Simulation summary

We ran DFT-r2SCAN on AgCu2InSn8 (I4/mmm) and found that its enthalpy of formation is 0.13 eV/atom.

We ran LDA (VWN) on Sc2N (R-3m) and found that its N(E) within ~0.2 eV of E_F is 0.705 states/eV per atom and its Fermi-surface average of v_F is 2.910 10⁵ m/s.

When CdSe3TeZn3 (P3m1) (using the MgZn3Se3Te cell parameters) is calculated with DD-RSH-CAM, the computed minimum direct band gap is 1.887 eV.

When TiSi4C5 (P3m1) is calculated with vdW-DF-cx, the enthalpy of formation is -0.21 eV/atom.